Computed values

Task: estimate the r2SCAN+rVV10 result for a freestanding (211)-oriented antipolar Pbca Hf0.5Zr0.5O2 thin film with a thickness of 5 cation layers (layered order with alternate Hf and Zr planes, 10.0 × 5.2 × 5.1 Å reference cell for indices, +3% biaxial lattice strain, no surface passivation) (remark: not checked against measurements; it may have no barrier to the lower form; only metastable).
Answer: surface stress along the cell's 7.50 Å edge (positive if tensile) -0.75 N/m, surface stress perpendicular to the cell's 7.50 Å edge (positive if tensile) -3.42 N/m and magnitude of the shear surface stress along the cell's 7.50 Å edge 2.36 N/m